We ran rev-vdW-DF2 on SiCl2 adsorbed on Mo(110) (remark: this method missed its lab check on binding energies) and found that its harmonic ΔG_ads at 200 °C, 10 Pa is -1.77 eV, its harmonic ΔG_ads at 300 °C, 10 Pa is -1.52 eV and its harmonic ΔG_ads at 400 °C, 10 Pa is -1.26 eV.